Calculated properties

When gaseous Mo(PMe3) (name: (trimethylphosphine)molybdenum) is calculated with B2GP-PLYP-D3(BJ)//ωB97X-D3(BJ) (remark: not checked against measurements; a ground state's spin is unsure), the adiabatic electron affinity (anion is a weakly bound complex of fragments) is 0.24 eV.

When an O atom (neighbours Ga at 1.89 Å (which has 5 O), Ga at 1.93 Å (5 O), Zn at 1.95 Å (4 O), Zn at 2.38 Å (4 O); 3.98 Å from the defect) at an O vacancy holding two H (charge 0; as two H on metals; the missing O was bonded to 2 Ga and 1 Zn; nearest metals Zn at 1.7 Å, Ga at 2.3 Å, Ga at 2.3 Å, Zn at 3.4 Å and Ga at 3.4 Å) in gallium zinc oxide (amorphous, 1 Ga per 2 Zn) is calculated with r²SCAN (remark: not checked against measurements; a learned potential made the glass; with the core hole its sign may differ), the initial-state oxygen 1s core-electron binding energy minus its mean value in the film without defects is 0.18 eV and the ΔEB(O 1s, initial state) with respect to the same site in the defect-free cell is 0.41 eV.

We ran HISS + one-dimensional multiphonon theory with HSE06 coupling on a nitrogen atom occupying an oxygen lattice site in baddeleyite (zirconium oxide) (4-fold Zr-coordinated O site, mean distance 2.21 Å, total magnetic moment 1 μB for q = 0 and 0 μB for q = -1, metastable configuration for q = 0) (remark: one charge is never the lowest (negative U); the host also self-traps holes; other routes probably dominate; such values missed their lab check badly, and real capture can be far faster) and found that its direct multiphonon hole capture cross-section at room temperature, charge state -1 is 4.6e-17 cm².

We ran PBEsol on r2SCAN geometries on Na at an Ti site in a-Ru50Ti50 (unweighted average over sites) (remark: not checked against measurements; a learned potential made the glass; other atoms move most in some hops; some hops don't start from their lowest state; only 1 site gave a value; sites were chosen for an easy hop of the host's atom) and found that its migration energy for exchange with a neighbouring Ti vacancy is 0.07 eV.

When a surface Ta atom (bonded to 5 N, and to F of the adsorbate; 0.5 Å below the adsorbate-free surface's top heavy atom; one of 2 alike) beside reacted CF2 (split into C (on N and Ta) and 2 × F (on Ta)) on clean c-TaN(100) with a distorted structure (at a coverage of 0.65/nm²) is calculated with r2SCAN on r2SCAN+rVV10 geometries (remark: the thin slab distorts; the surface is metastable, as it has a lower form; other products may be lower), the Ta Bader charge (ground state) is 2.20 e, the Bader charge on Ta in the core-hole state, including the charge of the hole is 1.70 e and the spread of the Ta 4f7/2 initial-state shifts across like atoms (highest minus lowest) is 0.05 eV.

When substitutional bismuth neighboring substitutional sulfur in germanium (at the measured lattice, charge -1, Cs symmetry, atom: the defect's S, with 2 Ge as neighbours) is calculated with r²SCAN, the on-site force constant along the stiffest axis (all other atoms fixed) is 13.5 eV/Å², the intermediate principal value of the onsite force-constant tensor Φii (all other atoms clamped) is 5.44 eV/Å² and the on-site force constant along the softest direction (all other atoms fixed) is 3.14 eV/Å².

We ran PBEsol on tetragonal P42/nmc HfO2 with Al and P substituting 3.12% and 3.12% of the cations, respectively (no applied stress, one SQS realization with cell contents Hf30AlPO64) (remark: the same calculation in r2SCAN+rVV10 missed its lab check; a more distorted form of the stress-free polar phase is lower; the tetragonal cell is distorted, and is tetragonal only on average) and found that its relative energy with respect to the ferroelectric Pca2_1 phase is -19.0 meV per formula unit.

When B on C's site next to Si on C's site in 4H-SiC (P63mc) (4H polytype, charge +1, on the C site with 4 Si at 1.89 Å, atom: B with 4 Si at 1.92 to 2.12 Å, part of the defect) is calculated with PBEsol ΔSCF on r2SCAN geometries (remark: such values missed their lab check, which had only other elements; less sure, as charge may have moved towards the hole), the B 1s core-level binding energy shift relative to substitutional B on the Si site in charge state -1 is -1.29 eV.

We ran ωB97M-V/SMD//B3LYP-D4 on the aqueous cleavage of the Si-N bond of Si(OH)3-NHSi(NH2)3 (a cluster model of silicon nitride) by water (3 further explicit waters, in pure water, associative path) (remark: this method missed its lab check) and found that its Gibbs free energy of the product complex relative to the separated reactants at 25 °C is -20.1 kJ/mol.

We ran r²SCAN on Fe on Zn's site in zinc-blende ZnSe (F-43m) (in its lowest form at each charge) (remark: not checked against measurements) and found that its charge-state transition level (+/0) referenced to the VBM is 0.43 eV, its rate of change with pressure of ET − EV for the (+1/0) level is -16 meV/GPa and its pressure derivative of the (+1/0) level depth below the conduction-band minimum is 82 meV/GPa. As measured, ZnSe (F-43m) has a defect level above the valence band of 1.25 eV (for Fe, donor (0/+), substitutional on cation site).

We ran harmonic transition-state theory on RPBE//rev-vdW-DF2 on N2H4* → 2 NH2* on O-precovered Ru(0001) (5.9 O/nm²) (cell cross-section 1.02 nm^2) and found that its lg(k_fwd/s⁻¹) at 200 °C is 9.4, its lg(k_fwd/s⁻¹) at 300 °C is 10.1, its lg(k_fwd/s⁻¹) at 400 °C is 10.5 and its lg(k_rev/s⁻¹) at 300 °C, site-normalised, unit coverages is 0.7.

We ran r2SCAN+rVV10 on layered hexagonal (held flat) AlN with Si on 2.08% of the cation sites and C on 2.08% of the anion sites (stress-free, one quasi-random Al47SiCN47 cell) and found that its effective CN of Al is 4.7, its mean bond length around Al is 1.946 Å, its effective CN of Si is 4.2, its mean bond length around Si is 1.844 Å, its effective CN of N is 4.7 and its mean bond length around N is 1.944 Å.

We ran r2SCAN+rVV10 on polar orthorhombic (Pca21) ZrO2 with Ge on 3.12% of the cation sites and Ce on 3.12% of the cation sites (no applied stress, one SQS realization with cell contents Zr30GeCeO64) (remark: not checked against measurements) and found that its K_VRH is 203 GPa and its Hill-averaged shear modulus is 101 GPa.

We ran DD-PBE0 on HSE06 geometries on a technetium atom occupying a gallium lattice site in β-gallia (No. 12) (charge +2, spin 1, on the Ga site with 6 O at a mean 2.00 Å, about C1 symmetry, nucleus: Ga with 6 O at 1.91 to 2.18 Å, 3.17 Å from the atom with the most spin) (remark: the isotropic part lacks core polarization) and found that its ⁶⁹Ga isotropic hyperfine coupling is 29.2 MHz and its ⁶⁹Ga anisotropic hyperfine parameter b (A∥ = a + 2b) is 1.50 MHz.

When a boron atom occupying a gallium lattice site neighboring antisite gallium on the arsenic sublattice in gallium(III) arsenide (charge +1, spin 1/2, about Cs symmetry, nucleus: Ga with 3 As at 2.44 to 2.47 Å and 1 Ga at 2.57 Å, 2.57 Å from the atom with the most spin, mean of 2 alike) is calculated with HSE06 (remark: probably depends on the cell's size; the isotropic part lacks core polarization), the ⁶⁹Ga isotropic hyperfine coupling is 266 MHz and the ⁶⁹Ga anisotropic hyperfine parameter b (A∥ = a + 2b) is 43.1 MHz.

When interstitial iron in hafnium mononitride (No. 225) is calculated with r²SCAN (remark: not checked against measurements; it pushes an atom of N off its site), the solution energy of Fe relative to bulk Fe is 7.53 eV.